Simulation summary

Within HSE06 ΔSCF on r²SCAN geometries, the nearest metal to an H on metal at an O vacancy holding one H (charge -1; with two electrons trapped on metals) in amorphous phase of In-Ga-Zn-O with 2:3:1 cation stoichiometry (remark: not checked against measurements; a learned potential made the glass; without the cell's charged background, about 0.2 eV higher per unit of positive charge; most sites may ionize in a larger cell; some sites include a lasting rearrangement of the glass; most sites are probably less stable than at charge +1) is found to have a Ga 2p BE shift vs. the defect-free film's Ga mean (average of 6 Ga sites) of -0.11 eV, a minimum Ga 2p core-level binding-energy shift over 6 Ga sites (relative to the Ga mean in the defect-free film) of -0.45 eV and a highest gallium 2p binding-energy shift among the 6 sites occupied by gallium, with that element's mean in the defect-free film taken as zero of 0.32 eV. Within r²SCAN ΔSCF, substitutional Hg on the Ga site in InGaZnO4 (space group P2/m) (Ga and Zn ordered in rows, charge -1, atom: Ga with 5 O at 1.88 to 1.97 Å, 3.2 Å from the defect) (remark: such values missed their lab check, which had only other elements) is found to have a Ga 2p core-level shift relative to the perfect crystal of -0.63 eV, an initial-state Ga 2p binding-energy shift with respect to the pristine crystal of -0.61 eV and a screening contribution to the Ga 2p binding-energy shift with respect to the pristine crystal of -0.02 eV. Within LAK ΔSCF on r²SCAN geometries, a Ga atom (with a share of the trapped electrons; neighbours O at 1.85, 1.87 and 1.91 Å; nearest metal In at 2.69 Å; 5.87 Å from the defect) at interstitial H (charge -1; as a hydroxyl; nearest metals Zn at 2.5 Å, In at 2.6 Å, In at 2.6 Å, Zn at 2.9 Å and Ga at 3.0 Å) in amorphous phase of In-Ga-Zn-O with 2:2:1 cation stoichiometry (remark: not checked against measurements; a learned potential made the glass; metals trap two of the electrons, and in HSE06 such forms are almost never as stable as charge +1; includes a lasting rearrangement of the glass; without the cell's charged background, about 0.2 eV higher per unit of positive charge) is found to have a ΔE_B(Ga 2p) with respect to the pristine-film Ga average of -0.86 eV. Within HSE06 ΔSCF on r²SCAN geometries, a metal with a share of the trapped electrons at an O vacancy holding one H (charge -1; with two electrons trapped on metals) in amorphous phase of In-Ga-Zn-O with 2:1:2 cation stoichiometry (remark: not checked against measurements; a learned potential made the glass; without the cell's charged background, about 0.2 eV higher per unit of positive charge; most sites may ionize in a larger cell; some sites aren't minima in HSE06; some sites include a lasting rearrangement of the glass; most sites are probably less stable than at charge +1) is found to have a Ga 2p BE shift vs. the defect-free film's Ga mean (average of 5 Ga sites) of -0.54 eV, a minimum Ga 2p core-level binding-energy shift over 5 Ga sites (relative to the Ga mean in the defect-free film) of -0.68 eV and a highest gallium 2p binding-energy shift among the 5 sites occupied by gallium, with that element's mean in the defect-free film taken as zero of -0.41 eV. Within HSE06 ΔSCF on r²SCAN geometries, substitutional Hf on the Ga site in wurtzite GaN (charge +1, atom: Ga with 4 N at 1.94 to 1.97 Å, 3.3 Å from the defect) (remark: such values missed their lab check, which had only other elements) is found to have a Ga 2p core-level shift relative to the perfect crystal of 0.48 eV. A Ga atom (neighbours O at 1.82, 1.83, 1.86 and 1.92 Å; nearest metal Zn at 3.03 Å; 2.09 Å from the defect) at an O vacancy (charge +2; the missing O was bonded to 1 In, 2 Ga and 1 Zn; nearest metals Ga at 2.1 Å, Ga at 2.2 Å, In at 2.7 Å, Ga at 3.0 Å and Zn at 3.1 Å) in amorphous In-Ga-Zn oxide (In:Ga:Zn = 2:1:1) was studied in r²SCAN ΔSCF (remark: not checked against measurements; a learned potential made the glass; includes a lasting rearrangement of the glass; without the cell's charged background, about 0.2 eV higher per unit of positive charge), where its ΔE_B(Ga 2p) with respect to the pristine-film Ga average equals 0.15 eV. Within LAK ΔSCF on r²SCAN geometries, a Ga atom (neighbours O at 1.85, 1.86, 1.87 and 1.90 Å; nearest metal Zn at 2.85 Å; 2.44 Å from the defect) at interstitial H (charge +1; as a hydroxyl; nearest metals Ga at 2.4 Å, Zn at 2.6 Å, Zn at 2.8 Å, Ga at 2.8 Å and In at 3.0 Å) in amorphous phase of In-Ga-Zn-O with 1:1:2 cation stoichiometry (remark: not checked against measurements; a learned potential made the glass; without the cell's charged background, about 0.2 eV higher per unit of positive charge) is found to have a ΔE_B(Ga 2p) with respect to the pristine-film Ga average of 0.25 eV. Within PBEsol ΔSCF on r²SCAN geometries, substitutional Zn on the Ga site in CuAu-type InGaAs2 (In and Ga in alternate (001) planes (the real alloy is mostly random), charge -1, atom: Ga with 4 As at 2.44 to 2.49 Å, 4.2 Å from the defect) (remark: such values missed their lab check, which had only other elements; one k-point can split like atoms by about 0.3 eV) is found to have a Ga 2p core-level shift relative to the perfect crystal of -0.25 eV. A Ga atom (neighbours O at 1.82, 1.85, 1.90 and 2.31 Å; H at 1.69 Å; nearest metal Ga at 2.95 Å; 1.69 Å from the defect) at an O vacancy holding one H (charge +1; as H on metal; the missing O was bonded to 3 In and 1 Ga; nearest metals Ga at 1.8 Å, In at 2.3 Å, In at 2.4 Å, Ga at 3.2 Å and In at 3.3 Å) in amorphous InGaO_x (In/Ga = 1/1) was studied in r²SCAN ΔSCF (remark: not checked against measurements; a learned potential made the glass; without the cell's charged background, about 0.2 eV higher per unit of positive charge), where its ΔE_B(Ga 2p) with respect to the pristine-film Ga average equals 0.08 eV. Within r²SCAN ΔSCF, a Ga atom (neighbours O at 1.80, 1.81, 1.86 and 1.93 Å; nearest metal Ga at 2.98 Å) in amorphous phase of In-Ga-Zn-O with 1:4:1 cation stoichiometry (pristine, quenched model 2) (remark: not checked against measurements; a learned potential made the glass) is found to have a ΔE_B(Ga 2p) with respect to the pristine-film Ga average of 0.01 eV. A Ga atom (with a share of the trapped electrons; neighbours O at 1.87, 1.88 and 1.95 Å; nearest metal Zn at 2.72 Å; 1.56 Å from the defect) at an O vacancy (charge 0; the missing O was bonded to 1 Ga and 2 Zn; nearest metals Ga at 1.6 Å, Zn at 1.7 Å, Zn at 1.8 Å, In at 3.0 Å and Ga at 3.4 Å) in amorphous phase of In-Ga-Zn-O with 5:1:3 cation stoichiometry was studied in LAK ΔSCF on r²SCAN geometries (remark: not checked against measurements; a learned potential made the glass), where its ΔE_B(Ga 2p) with respect to the pristine-film Ga average equals 0.02 eV. Within PBEsol ΔSCF on HSE06 geometries, a Ga atom (bonded to 4 As at 2.48 to 2.50 Å; 8.4 Å into the In0.5Ga0.5As from the interface) in a stack of Al2O3 on In0.5Ga0.5As(001) (As-term.) (remark: atoms' shifts narrowly missed their lab check; one small model of the interface; the alloy is an ordered stand-in) is found to have a Ga 2p chemical shift from the average binding energy in the bulk-like region of the In0.5Ga0.5As of 0.01 eV, a gallium 2p binding energy shift excluding final-state effects, measured from the average line inside the In0.5Ga0.5As of 0.01 eV and a final-state part of the Ga 2p CLS (vs. In0.5Ga0.5As interior mean) of 0.00 eV.